DFT results

outward diffusion of C at the N-terminated ε-TaN(10-11) surface, 1.2 C/nm², most stable site at 2.15–4.3 Å depth → most stable site at depth ≤ 2.15 Å | BEEF-vdW on rescaled rev-vdW-DF2 geometries (remark: not checked against measurements; metastable, as a structure with a displaced host atom lies lower; the saddle leads to a state with a displaced host atom; not the effective barrier, as the route passes a lower minimum that would trap the atom) | energy of the saddle point relative to the starting site, without zero-point energy 0.00 eV
inward O diffusion at Pd(111), most weakly bound O adatom at a coverage of 15.1 atoms/nm² (9 per cell), the rest remaining adsorbed, from its most stable surface site to its most stable subsurface site within 2.15 Å of the surface | RPBE on rescaled rev-vdW-DF2 geometries (remark: not checked against measurements; metastable, as a structure with a displaced host atom lies over 1 eV lower; the highest saddle may be that of a move along the surface; the saddle leads to a state with a displaced host atom; not the effective barrier, as the route passes a lower minimum that would trap the atom) | energy of the saddle point relative to the starting site, without zero-point energy 0.50 eV
inward transport of atomic sulfur at the ScSi (010) facet terminated by scandium, axes c < a < b, 1.7 S atoms/nm², from its most stable site up to 2.15 Å deep to that 2.15 to 4.3 Å deep | rev-vdW-DF2 (remark: not checked against measurements; run without spin, though it may be magnetic; metastable, as a structure with a displaced host atom lies over 1 eV lower; a whole plane shifted sideways, so it may depend on the slab's size; a lower route may have been missed; the saddle leads to a state with a displaced host atom; not the effective barrier, as the route passes a lower minimum that would trap the atom) | energy of the saddle point relative to the starting site, without zero-point energy 0.04 eV
inward diffusion of F at the stepped Rh(211) surface, 1.4 F atoms/nm², from its most stable site up to 2.15 Å deep to that 2.15 to 4.3 Å deep | rev-vdW-DF2 (remark: not checked against measurements; a host atom moved far off its site; the saddle leads to a state with a displaced host atom; not the effective barrier, as the route passes a lower minimum that would trap the atom) | energy of the saddle point relative to the starting site, without zero-point energy 1.56 eV
outward migration of O at the Si-terminated (021) surface of C49-TiSi2, axes a < c < b, the most weakly bound atom of an adsorbed layer of 9.8 O atoms/nm² (8 per cell), with the others left on the surface, from its most stable site up to 2.37 Å deep to that on the surface | RPBE on rescaled rev-vdW-DF2 geometries (remark: not checked against measurements; the real surface would probably be partly covered by its own adatoms; the layer reconstructs the surface, and other reconstructions may be lower; a whole plane shifted sideways, so it may depend on the slab's size; metastable, as a structure with another adatom moved lies over 1 eV lower; the highest saddle may be that of a move along the surface; not the effective barrier, as the route passes a lower minimum that would trap the atom) | energy of the saddle point relative to the starting site, without zero-point energy 0.32 eV
outward transport of phosphorus atoms at the PtSi (011) facet terminated by silicon, b < a < c, 1.3 × 10¹⁴ cm⁻² P, initial state the most stable site at 2.37–4.73 Å, final state the most stable site up to 2.37 Å deep | RPBE on rescaled rev-vdW-DF2 geometries (remark: not checked against measurements; metastable, as a structure with a displaced host atom lies lower; the saddle leads to a state with a displaced host atom; not the effective barrier, as the route passes a lower minimum that would trap the atom) | energy of the saddle point relative to the starting site, without zero-point energy 1.06 eV
sulfur diffusion toward the stepped Mo(321) surface from below, S coverage 1.8 nm⁻², outward, lowest-energy site at 2.15–4.3 Å depth → lowest-energy surface site | r²SCAN+rVV10 on rescaled rev-vdW-DF2 geometries (remark: not checked against measurements; metastable, as a structure with a displaced host atom lies over 1 eV lower; the saddle leads to a state with a displaced host atom; not the effective barrier, as the route passes a lower minimum that would trap the atom) | energy of the saddle point relative to the starting site, without zero-point energy 0.42 eV
upward diffusion of subsurface sulfur at the Si/Ti-terminated (210) facet of TiSi, axes b < c < a, 1.0 S atoms/nm², from its most stable site 2.15 to 4.3 Å deep to that up to 2.15 Å deep | BEEF-vdW on rescaled rev-vdW-DF2 geometries (remark: not checked against measurements; metastable, as a structure with a displaced host atom lies over 1 eV lower; the saddle leads to a state with a displaced host atom; not the effective barrier, as the route passes a lower minimum that would trap the atom) | energy of the saddle point relative to the starting site, without zero-point energy 0.63 eV